DFT results

| Formula | Case | Method | Remark | Result |
|---|---|---|---|---|
| a single Au adatom on bare β-Mo2N(001) | unreacted with the surface | r²SCAN+rVV10 | this method missed its lab check; the slab's magnetism may be an artefact | energy gain on adsorption of an isolated atom, E(slab) + E(free atom) − E(adatom/slab) 3.98 eV |
| unsupported 6-cation-layer (001) slab cleaved from ferroelectric o-Hf0.5Zr0.5O2 (Pca21) | polar axis c, Hf and Zr in alternate planes, with 1 × (O added as a peroxide) on each face per 26 Å² cell, faces named by its polarization as cut | r²SCAN+rVV10 | not checked against measurements; the film left that phase as it relaxed, and what it became depends on the search; rough, as the bare film leaves this phase | adsorption energy per O atom as peroxide, relative to the bare film and O2 (negative if favorable) -0.194 eV |